Computed values

Zr4CdGa (I422), +2% uniaxial strain along [110], other dimensions held / HSEsol+SOC / DOS within ~0.2 eV of E$_F$ 0.581 states/eV per atom / E$_{strained}$ − E$_{unstrained}$ 4.809 meV atom⁻¹ / σ$_{uniaxial}$ (tensile > 0) 3.582 GPa
TiNbAl$_6$ (P4/mmm) / r²SCAN / DOS within ~0.2 eV of E$_F$ 0.269 states/eV per atom
Mg$_3$Y (I4/mmm) / GGA-PBEsol / DOS within ~0.2 eV of E$_F$ 0.640 states/eV per atom
ordered Zr$_{0.25}$Ti$_{0.75}$Sb$_{0.5}$P$_{0.5}$ (P3m1) / MS-B86bl / DOS within ~0.2 eV of E$_F$ 0.313 states/eV per atom
SnGe$_5$ (P3m1), at 4.5 GPa / DFT-LDA / DOS within ~0.2 eV of E$_F$ 0.046 states/eV per atom
GeSc$_2$SeTe$_3$ (R3m) / r2SCAN+rVV10 / DOS within ~0.2 eV of E$_F$ 0.107 states/eV per atom
LaRu2Al2 (I4/mmm), on the lattice of LaRu2Ga2 / r2SCAN+SOC / DOS within ~0.2 eV of E$_F$ 0.536 states/eV per atom
Ta$_5$Si (Cmmm) / BEEF-vdW / DOS within ~0.2 eV of E$_F$ 0.738 states/eV per atom